Computed values

According to hybrid DFT (HSE06), ZrHfNbN3 [P3m1] (-2.25% biaxial strain in the (0001) plane) has a lowest Γ-point phonon frequency excluding acoustic modes (imaginary reported as negative) of 126.5 cm⁻¹.

At the DFT (r2SCAN) level, Nb5V [C2/m, monoclinic] shows a lowest Γ-point phonon frequency excluding acoustic modes (imaginary reported as negative) of 114.3 cm⁻¹.

At the DFT (r2SCAN) level, Ge5Si3 [R3m, rhombohedral] shows a lowest Γ-point phonon frequency excluding acoustic modes (imaginary reported as negative) of 62.69 cm⁻¹.

At the DFT (r2SCAN) level, MoSnO4 [P2_13, cubic] ((001) plane strained biaxially by -1.5%) shows a lowest Γ-point phonon frequency excluding acoustic modes (imaginary reported as negative) of 53.78 cm⁻¹, an ε∞ (isotropic average) of 4.459 and a long-wavelength refractive index n∞ averaged over polarisation directions of 2.111.